Task: estimate the r²SCAN+rVV10 result for Ce3 In1 Na3 S8 (R-3m).
Answer: average Na Bader charge 0.86 e, average Ce Bader charge 1.94 e, average In Bader charge 1.43 e and average S Bader charge -1.23 e

Task: estimate the r²SCAN result for Ag1 Ca5 Mg4 (P4/mmm).
Answer: average Ca Bader charge 1.22 e, average Mg Bader charge -1.13 e and average Ag Bader charge -1.61 e

Q: What does r²SCAN+rVV10 give for Ir1 Mn1 Sb6 (C2/m)?
A: The average Mn Bader charge is 0.52 e, the average Ir Bader charge is -0.87 e and the average Sb Bader charge is 0.06 e.

Task: estimate the r²SCAN result for Fe4 Pt1 Rh1 (F-43m).
Answer: average Fe Bader charge 0.31 e, average Rh Bader charge -0.38 e and average Pt Bader charge -0.85 e

Task: estimate the r²SCAN result for O4 Sr1 Tl1 V1 (P212121).
Answer: average Tl Bader charge 0.75 e, average Sr Bader charge 1.67 e, average V Bader charge 2.22 e and average O Bader charge -1.16 e

Task: estimate the r²SCAN result for B1 Ga2 Mg3 Ru3 (P-62m).
Answer: average Mg Bader charge 1.61 e, average Ru Bader charge -0.99 e, average Ga Bader charge -0.68 e and average B Bader charge -0.48 e

Q: What does r²SCAN+rVV10 give for ThH2Cl2 (R-3m)?
A: The average Th Bader charge is 2.42 e, the average H Bader charge is -0.56 e and the average Cl Bader charge is -0.66 e.

Q: What does r²SCAN give for In2 Pd3 Pt3 (Pmmm)?
A: The average Pd Bader charge is -0.17 e, the average Pt Bader charge is -0.50 e and the average In Bader charge is 1.01 e.

Task: estimate the r²SCAN result for LaY2Mg3 (P4/mmm).
Answer: average La Bader charge 0.64 e, average Y Bader charge 0.98 e and average Mg Bader charge -0.87 e

Task: estimate the r²SCAN result for Ru6 Sc1 Ti5 (Immm).
Answer: average Sc Bader charge 1.50 e, average Ti Bader charge 1.44 e and average Ru Bader charge -1.45 e

Task: estimate the r²SCAN result for Bi2 Mn1 Zr4 (I4/mcm).
Answer: average Zr Bader charge 1.08 e, average Mn Bader charge -1.63 e and average Bi Bader charge -1.33 e

Task: estimate the r²SCAN result for La11 Ni4 Sn6 (C2/m).
Answer: average La Bader charge 1.25 e, average Ni Bader charge -0.96 e and average Sn Bader charge -1.66 e

Q: What does r²SCAN give for RuIrZnGe (F-43m)?
A: The average Ru Bader charge is -0.28 e, the average Ir Bader charge is -0.87 e, the average Zn Bader charge is 0.59 e and the average Ge Bader charge is 0.56 e.

Q: What does r²SCAN give for Au1 Sb2 Sc1 (Cm)?
A: The average Sc Bader charge is 1.54 e, the average Au Bader charge is -0.75 e and the average Sb Bader charge is -0.40 e.

Q: What does r²SCAN give for As2 Ca1 Pd1 Rh1 (I-4m2)?
A: The average Ca Bader charge is 1.44 e, the average Rh Bader charge is -0.41 e, the average Pd Bader charge is -0.34 e and the average As Bader charge is -0.35 e.

Q: What does r²SCAN+U give for Be1 F5 Fe1 (Pnma)?
A: The average Be Bader charge is 1.79 e, the average Fe Bader charge is 2.21 e and the average F Bader charge is -0.80 e.

Q: What does r²SCAN give for Ti6SnBi (Amm2)?
A: The average Ti Bader charge is 0.55 e, the average Sn Bader charge is -1.70 e and the average Bi Bader charge is -1.59 e.

Task: estimate the r²SCAN result for Ru5 Zn1 Zr6 (Immm).
Answer: average Zr Bader charge 1.51 e, average Ru Bader charge -1.66 e and average Zn Bader charge -0.73 e

Q: What does r²SCAN give for ZrRhGa (P-62m)?
A: The average Zr Bader charge is 1.63 e, the average Rh Bader charge is -1.49 e and the average Ga Bader charge is -0.14 e.

Task: estimate the r²SCAN+U result for Al1 Co5 O8 (R-3m).
Answer: average Co Bader charge 1.46 e, average Al Bader charge 2.58 e and average O Bader charge -1.23 e

Q: What does r²SCAN give for Cu1 Pd5 Pt2 (I4/mmm)?
A: The average Pd Bader charge is 0.00 e, the average Pt Bader charge is -0.14 e and the average Cu Bader charge is 0.31 e.

Task: estimate the r²SCAN result for S1 Y4 Zn2 (C2/m).
Answer: average Y Bader charge 1.38 e, average Zn Bader charge -1.85 e and average S Bader charge -1.82 e

Q: What does r²SCAN give for C1 Fe2 In1 Mn1 (C2/m)?
A: The average Mn Bader charge is 0.69 e, the average Fe Bader charge is 0.46 e, the average In Bader charge is -0.06 e and the average C Bader charge is -1.56 e.

Q: What does r²SCAN+rVV10 give for TaNi2Te2 (Pnma)?
A: The average Ni Bader charge is -0.46 e, the average Ta Bader charge is 1.42 e and the average Te Bader charge is -0.25 e.

Task: estimate the r²SCAN result for Ta2InB (P63/mmc).
Answer: average Ta Bader charge 1.18 e, average In Bader charge -0.53 e and average B Bader charge -1.82 e

Q: What does r²SCAN+rVV10 give for C5H11F3N2 (P-1)?
A: The average C Bader charge is 0.49 e, the average H Bader charge is 0.24 e, the average N Bader charge is -1.34 e and the average F Bader charge is -0.80 e.

Task: estimate the r²SCAN+rVV10 result for Cu2 Te3 (C2/m).
Answer: average Cu Bader charge 0.18 e and average Te Bader charge -0.12 e

Q: What does r²SCAN+rVV10 give for Br6 Li1 Na1 Sn2 (R3)?
A: The average Na Bader charge is 0.87 e, the average Li Bader charge is 0.91 e, the average Sn Bader charge is 1.20 e and the average Br Bader charge is -0.70 e.

Task: estimate the r²SCAN result for Ni2 Rh1 Te4 (P-1).
Answer: average Ni Bader charge 0.07 e, average Rh Bader charge -0.17 e and average Te Bader charge 0.01 e

Task: estimate the r²SCAN result for N1 Np2 (P-3m1).
Answer: average Np Bader charge 0.78 e and average N Bader charge -1.57 e

Task: estimate the r²SCAN result for Cr1 Nb1 Pd6 (P4/mmm).
Answer: average Nb Bader charge 1.55 e, average Cr Bader charge 0.94 e and average Pd Bader charge -0.42 e

Q: What does r²SCAN give for La2Ni3As (Fmmm)?
A: The average La Bader charge is 1.49 e, the average Ni Bader charge is -0.63 e and the average As Bader charge is -1.10 e.